Within DFT (r2SCAN), orthorhombic Gd$_2$SrO$_4$ (Pnma, orthorhombic) is found to have a mean electron effective mass of 1.10 electron masses.
Within DFT (r2SCAN), orthorhombic ZnCuF$_4$ (Cmmm, orthorhombic) is found to have a mean electron effective mass of 4.00 electron masses.
orthorhombic ReLi$_2$Cl$_6$ (Pnnm, orthorhombic) was studied in DFT (r2SCAN), where its mean electron effective mass equals 12.00 electron masses.
monoclinic PdAg$_3$Br$_7$ (Cm, monoclinic) was studied in r2SCAN+rVV10, where its mean electron effective mass equals 0.73 electron masses.
Within r2SCAN+rVV10, Cs4AgBr2Cl (P2/m) is found to have a mean electron effective mass of 0.68 electron masses.
Within DFT (r2SCAN), orthorhombic CsClF$_2$ (Pnnm, orthorhombic) is found to have a mean electron effective mass of 5.50 electron masses.
C10H18P2Pb (C2/c) was studied in r2SCAN+rVV10, where its mean electron effective mass equals 0.66 electron masses.
orthorhombic Be$_2$B$_{24}$C (C222, orthorhombic) was studied in DFT (r2SCAN), where its mean electron effective mass equals 0.75 electron masses.
Within r2SCAN+U, K2Mn(SO4)2·2H2O (P-1) is found to have a mean electron effective mass of 0.53 electron masses.
tetragonal Sn$_2$TiO$_4$ (P4$_2$/mbc, tetragonal) was studied in DFT (r2SCAN), where its mean electron effective mass equals 2.00 electron masses.
trigonal BaSnAs$_2$O$_8$ (P$\bar{3}$, trigonal) was studied in DFT (r2SCAN), where its mean electron effective mass equals 0.48 electron masses.
monoclinic ZnAgCsCl$_4$ (P2$_1$/m, monoclinic) was studied in r2SCAN+rVV10, where its mean electron effective mass equals 0.43 electron masses.
Within r2SCAN+rVV10, triclinic TiCs$_2$Se$_2$S (P$\bar{1}$, triclinic) is found to have a mean electron effective mass of 13.00 electron masses.
monoclinic Au$_2$SiTe$_3$ (Cc, monoclinic) was studied in r2SCAN+rVV10, where its mean electron effective mass equals 0.60 electron masses.
Tl9CeTe6 (I4/m) was studied in r2SCAN+rVV10, where its mean electron effective mass equals 0.22 electron masses.
Within DFT (r2SCAN), rhombohedral CoErH$_6$ (R$\bar{3}$m, rhombohedral) is found to have a mean electron effective mass of 0.67 electron masses.
Within DFT (r2SCAN), orthorhombic TaNd$_3$O$_7$ (C222$_1$, orthorhombic) is found to have a mean electron effective mass of 1.50 electron masses.
Within r2SCAN+rVV10, monoclinic Bi$_2$Au$_2$K$_3$Rb (Pm, monoclinic) is found to have a mean electron effective mass of 0.37 electron masses.
monoclinic HoSbBr$_6$ (C2, monoclinic) was studied in r2SCAN+rVV10, where its mean electron effective mass equals 1.60 electron masses.
Within r2SCAN+rVV10, LiSrScBr6 (P-31c) is found to have a mean electron effective mass of 14.00 electron masses.
monoclinic AuRbPSeS$_2$ (C2/m, monoclinic) was studied in r2SCAN+rVV10, where its mean electron effective mass equals 0.40 electron masses.
Within r2SCAN+rVV10, triclinic C$_{22}$H$_{24}$CdCl$_2$N$_8$O$_2$S$_2$ (P$\bar{1}$, triclinic) is found to have a mean electron effective mass of 7.10 electron masses.
orthorhombic VZn$_2$N$_3$ (Cmc2$_1$, orthorhombic) was studied in DFT (r2SCAN), where its mean electron effective mass equals 0.87 electron masses.
Within r2SCAN+rVV10, orthorhombic Sr$_4$BaS$_5$ (Immm, orthorhombic) is found to have a mean electron effective mass of 0.45 electron masses.